| formula | symmetry | case | method | remark | energy measured from that of the R3m ordering with an unlike-pair fraction of 40% [meV/atom] |
|---|---|---|---|---|---|
| Ge2SeTe | Cm | - | r2SCAN+rVV10 | - | 5.697 |
| Ga2AlB2As5 | R3m | 20% unlike-species pairs, R3m ordering | DFT-PBEsol | - | 5.076 |
| ZrTeFI | R3m | R3m order with 55% unlike pairs | DFT (LDA) | doubtful: it includes the strain energy of another functional's geometry | 7.662 |
| MgHg2ZnTe4 | R3m | 30% unlike-species pairs, R3m ordering | mBEEF | doubtful: it includes the strain energy of another functional's geometry | -0.701 |
| InBiSe2 | R3m | R3m order with 55% unlike pairs | HISS+SOC | doubtful: it includes the strain energy of another functional's geometry | 11.62 |
| MgCd2ZnTe4 | R3m | 10% unlike-species pairs, R3m ordering | DFT (LDA) | doubtful: it includes the strain energy of another functional's geometry | 0.662 |
| NaBiS2 | Pm | - | DFT-HSE06 | - | 49.27 |
| Sc2TeSe | P1 | - | DFT-PBEsol | - | 66.99 |